Calculated properties

crystal; symmetry; theory; remark; result
strontium indium aluminum selenide (Sr2InAlSe5); Cmc2_1, no. 36; r2SCAN+rVV10; -; "zz component of the In electric-field-gradient tensor in its principal axis system 3.26 ×10²¹ V/m²; quadrupole asymmetry parameter for indium 0.09; magnitude of the In quadrupole coupling constant 60.9 MHz; highest In NQR frequency 10.1 MHz; zz component of the Al electric-field-gradient tensor in its principal axis system -1.06 ×10²¹ V/m²; quadrupole asymmetry parameter for aluminum 0.83"
Ta3Ga7 intermetallic; C2/m, no. 12; DFT-r2SCAN; -; "bare intraband plasma frequency ħω_p 3.30 eV; minimum Drude plasma frequency over polarization directions 2.93 eV; first (lowest) plasmon energy 17.69 eV; fraction of incident sunlight absorbed by an opaque specimen 42 %; fraction of daylight transmitted by a 10-nm-thick film 19 %; hyperbolic window width 0.00 eV"
Sr3Ga4Sn4 intermetallic; Immm, no. 71; DFT-r2SCAN; -; "⟨q_Bader⟩(Sr) 1.39 e; ⟨q_Bader⟩(Ga) -0.42 e; ⟨q_Bader⟩(Sn) -0.63 e"
Y3Pd2Cu4 intermetallic; C2/m, no. 12; DFT-r2SCAN; -; "small-sphere absorption in water over the 400–700 nm range 22 μm²/μm³; small-sphere absorption in water over the 700–1350 nm range 4.7 μm²/μm³"
strontium nitride chloride; R-3m, no. 166; DFT-r2SCAN; -; "pressure coefficient of the band gap dE_g/dP -43.1 meV/GPa; computed V(dE_g/dV) 2.28 eV; computed change in the smallest direct energy gap per unit volumetric strain 2.28 eV; incompressibility K 53.0 GPa"
Au8InAl2 intermetallic; C2/m, no. 12; DFT-r2SCAN; -; computed E_gap with SO coupling 0.00 eV
rubidium lanthanum neptunium oxide (Rb4LaNp3O12); C2/m, no. 12; r2SCAN+U; -; ΔEf -2.9 eV atom⁻¹
YScMg6 intermetallic; P4/mmm, no. 123; DFT-r2SCAN; -; "real dielectric function ε1(633 nm) -6.5; imaginary permittivity ε″ at 633 nm 20"
calcium indium fluoride (CaIn2F8); C2/m, no. 12; DFT-r2SCAN; -; valence-band separation Ev1 − Ev2 0.05 eV
yttrium cobalt tin carbide (Y2Co2Sn2C); C2/m, no. 12; DFT-r2SCAN; -; computed Eg 0.0 eV
ytterbium oxybromide; P4/nmm, no. 129; r2SCAN+rVV10; -; "abs(m_spin) on Yb (SOC) 0.83 μ_B; total spin moment M_spin with spin–orbit coupling (SOC) 0.91 μB per formula unit"
RhIr3ZnB3; Pmmm; DFT-r2SCAN; metallic, and in good metals electrons carry most of the heat; "Pugh's ductility index (B/G) 2.96; P-wave velocity VP 5.19 km s⁻¹; transverse sound velocity 2.50 km s⁻¹; Debye-averaged speed of sound 2.81 km s⁻¹; characteristic Debye temperature Θ 372 K; lower limit of lattice thermal conductivity 1.1 W/mK"